Computed values

compound, symmetry, case, theory, density of states within about 0.2 eV of the Fermi level [states/eV per atom], mean Fermi velocity [10⁵ m/s], spin polarisation near the Fermi level [%], largest spin moment on one atom [μB]
rhombohedral vanadium(IV) sulfide, R3m, -3.6% [1-100] uniaxial strain, SCAN+rVV10, 0.184, 1.651, -64.24, 0.979